RPBE predicts that a (001) slab of Ca2MgPd2 (Immm, no. 71) has a RPBE ΔE_ads(*O) of -0.92 eV, a RPBE ΔE_ads(*C) of 3.60 eV and a carbon adsorption energy minus oxygen adsorption energy calculated with the RPBE functional of 4.52 eV. RPBE gives the (101) surface of Cu2SnTeSe2 (Imm2) a RPBE ΔE_ads(*O) of 1.60 eV, an E_ads of CO (RPBE) of -0.50 eV and a RPBE ΔΔE_ads (O − CO) of 2.09 eV.